At the HSE06 level, MgAl2SiO6 (R3) shows a calculated E_g^dir of 7.96 eV.